Simulation summary

According to r2SCAN+rVV10 with HSE06 band edges, the α-Mg₃Sb₂(0001)/orthorhombic InSbS₃(001) heterojunction has a valence-band offset (film minus the substrate) of 2.17 eV and a conduction-band offset (film minus the substrate) of 0.53 eV. At the r2SCAN+rVV10 level, orthorhombic TiGe₂(111) grown on SnSe(111) [Cmcm] shows a shortest interfacial contact distance of 2.53 angstrom and an interface dipole Δ of 0.24 eV. At the r2SCAN+rVV10 level, CsCl-type HoHg(100) grown on rock-salt HoS(100) shows an interfacial work of separation of 1.42 J/m2, a shortest interfacial contact distance of 2.72 angstrom and a contact potential difference of 0.99 eV. At the r2SCAN+rVV10 level, P-3m1 Ta2C(0001) on P-62m SrP(10-10) shows a shortest interfacial contact distance of 2.56 angstrom and an interface dipole Δ of 2.78 eV. According to HSE06+SOC, the InGaAs (In content 43.75%)/InGaP (In content 81.25%) interface grown on InP(001) has a conduction-band offset (second layer minus the first layer) of 0.356 eV, a valence-band offset (first layer minus the second layer) of 0.385 eV, a calculated band gap of the first layer of 0.627 eV and a calculated band gap of the second layer of 1.368 eV. According to r2SCAN+rVV10, P42/mnm IrO2(110) on Cmcm CrB(010) has an interfacial work of separation of 3.95 J/m2, a shortest interfacial contact distance of 1.73 angstrom and a contact potential difference of 1.86 eV. According to HSE06, Bi substituting for Si at the type-B NiSi₂(111)/Si(111) interface (1.95×10¹⁴/cm²) (remark: a nearly equal site gives another shift; an idealized interface; the same calculation in r2SCAN failed its lab check) has an E(Si site, interior of Si) − E(main interface site) of 0.73 eV, a dopant energy on the Si lattice site in the third Si atomic layer from the interface, relative to the primary interface site of 0.38 eV, an energy on the substitutional site in the first atomic layer of Si relative to the main interface site of 0.15 eV, an energy change on moving the impurity from the main interface site to the Si site in the first atomic layer of NiSi₂ of 0.00 eV and a relative energy (Si site in bulk-like NiSi₂ vs. main interface site) of 1.74 eV. At the r2SCAN level, crystalline Mo in contact with HfSiO₄ (remark: a learned potential made the glass; this method failed its lab check) shows a gate electrode EWF of 4.303 eV. According to HSE06+SOC, the Si₀.₀₃₁₂₅Ge₀.₈₇₅Sn₀.₀₉₃₇₅/Ge interface grown on Ge(001) has a conduction-band offset (second layer minus the first layer) of 0.041 eV, a valence-band offset (first layer minus the second layer) of 0.182 eV, a calculated band gap of the first layer of 0.492 eV and a calculated band gap of the second layer of 0.716 eV. According to HSE06, B in place of Ge or Si at the interface of CoSi2(001) on Si0.5Ge0.5(001) (1.62×10¹⁴ per cm²) (remark: another sort of site lies lower; the Fermi level reaches a band edge; an idealized interface; the same calculation in r2SCAN failed its lab check) has a dopant-induced shift of the electron Schottky barrier of 0.35 eV. At the r2SCAN+rVV10 with HSE06 band edges level, Pnma GdScO3(110) on P63/mmc WSe2(0001) (remark: 4f levels left out) shows a valence-band offset (film minus the substrate) of -1.17 eV and a conduction-band offset (film minus the substrate) of 3.69 eV. At the HSE06 level, Ge→Al substitution at the NiGe(101)/Ge(111) junction interface (1.79×10¹⁴/cm²) (remark: an idealized interface; the same calculation in r2SCAN failed its lab check) shows an E(Ge site, interior of Ge) − E(main interface site) of 1.22 eV, a dopant energy on the Ge lattice site in the third Ge atomic layer from the interface, relative to the primary interface site of 1.01 eV, an energy change on moving the impurity from the main interface site to the Ge site in the first atomic layer of NiGe of 0.12 eV, an energy of the impurity replacing Ge in the third atomic layer of NiGe with respect to the main interface site of 0.00 eV and a relative energy (Ge site in bulk-like NiGe vs. main interface site) of 0.26 eV.